Computed values

| Formula | Symmetry | System | Method | Remark | Mean outward shift of the defect site's first shell of neighbours [Å] | Largest shift of a host atom [Å] |
|---|---|---|---|---|---|---|
| In3AsSb2 | #156 | neutral Sb vacancy defect (site 1 of 4), 36-atom cell | r2SCAN | - | -0.282 | 0.484 |
| Sc2Au3In | #164 | neutral Au on the In site, 36-atom cell | r2SCAN | - | -0.015 | 0.158 |
| LiLa2FeO6 | R-3 | neutral La vacancy, 40-atom cell | r2SCAN | not the ground state | 0.104 | 0.179 |
| Au3Ag2 | #83 | neutral Au vacancy defect (next to 4 Ag and 8 Au), 30-atom cell | r2SCAN | - | -0.045 | 0.062 |
| HfPd3Ga2 | #164 | neutral Pd vacancy defect (next to 7 Ga, 1 Hf and 6 Pd), 36-atom cell | r2SCAN | - | -0.041 | 0.200 |
| Pd4Au2Ag | P1 | neutral Pd vacancy (site 8 of 8), 28-atom cell | r2SCAN | - | -0.027 | 0.064 |
| VSnS3Te | #156 | neutral Sn vacancy defect, 24-atom cell | r²SCAN+D3(BJ) | - | 0.057 | 0.102 |
| ScZr2Au6 | #12 | neutral Sc on the Zr site, 27-atom cell | r2SCAN | - | -0.005 | 0.014 |
| YSc5AlN7 | #8 | neutral N vacancy defect (site 1 of 7), 28-atom cell | r2SCAN | - | 0.079 | 0.090 |
| Zr3RhCu2Al3 | #157 | neutral Al vacancy defect, 27-atom cell | r2SCAN | - | 0.007 | 0.087 |
| Be2Zn3Se5 | R3m | neutral Se vacancy (site 3 of 5), 40-atom cell | HSE06 | - | -0.253 | 0.448 |
| MgLaPd | #189 | neutral Mg on the La site, 27-atom cell | r2SCAN | - | -0.071 | 0.204 |
| LaAuBi | P63/mmc | neutral Bi vacancy, 36-atom cell | r2SCAN | - | -0.485 | 0.518 |
| ScNb2B6 | #162 | neutral Sc vacancy defect, 54-atom cell | r2SCAN | - | -0.046 | 0.049 |
| Ba2SrPt7B2 | #12 | neutral B vacancy defect, 36-atom cell | r2SCAN | - | 0.006 | 0.136 |
| TaRuSi | Pnma | neutral Si vacancy, 24-atom cell | r2SCAN | - | -0.117 | 0.261 |
| ordered Hf2.5Ti0.5CN2 | #164 | neutral N vacancy defect (site 2 of 2), 36-atom cell | r2SCAN | - | 0.033 | 0.047 |
| CaMg2Cu2 | #139 | neutral Ca on the Mg site, 25-atom cell | r2SCAN | - | 0.123 | 0.152 |
| Pd5Cu2Sb | #69 | neutral Sb on the Pd site (site 2 of 3), 32-atom cell | r2SCAN | - | 0.010 | 0.327 |
| Sr2Ag4ZnSn3 | #115 | neutral Ag vacancy defect (site 2 of 3), 30-atom cell | r2SCAN | - | -0.226 | 0.244 |
| Hf5In3 | #65 | neutral In vacancy defect (next to 10 Hf and 2 In), 32-atom cell | r2SCAN | - | -0.029 | 0.180 |
| GdSF | #129 | neutral S vacancy defect, 24-atom cell | PBEsol | - | -0.026 | 0.082 |
| Ca2NiAuN | #123 | neutral Au on the Ni site, 30-atom cell | r2SCAN | - | 0.188 | 0.188 |
| Cu4Zn8Sn | C2/m | neutral Cu-on-Zn antisite (10-fold site), 26-atom cell | r2SCAN | - | -0.037 | 0.092 |